NiRuMo2 in #123, Co substituting for Ni (Co_Ni), site fraction 1/8
functional: DFT-r2SCAN
lattice constant a: 3.792 Å
lattice constant c: 3.810 Å
mean distance from the doped site to its 12 nearest neighbours: 2.679 Å
change in volume per atom: -0.068 %